Simulation summary

* C (carbon) in Fd-3m, C-site Sc at the (111) ISF, charge -1: r2SCAN (VASP) Q_Bader(Sc), site nearest the fault plane 1.5 e, closest scandium–carbon contact at the position nearest the plane of the fault 1.910 Å, off-center displacement of Sc at the site closest to the fault plane 0.08 Å, Bader charge of Sc far from the fault 1.4 e, shortest Sc–C bond length far from the fault 1.887 Å, off-center displacement of Sc far from the fault 0.05 Å